DFT results

| Compound | Space group | Case | Functional | Result |
|---|---|---|---|---|
| Al2NP | P3m1 | - | PBE | crystallographic density D_x 2.694 g/cc; avg. NN distance r_NN 2.037 angstrom; lattice parameter along the a axis 3.485 angstrom; unit-cell edge length c 5.798 angstrom; avg. 1NN shell distance (Al site) 2.098 angstrom |
| zinc-blende GaP | F-43m | +1% uniaxial strain along [110] | PBE+D3 | lowest ω_opt(Γ) (< 0 if imaginary) 346.6 cm-1 |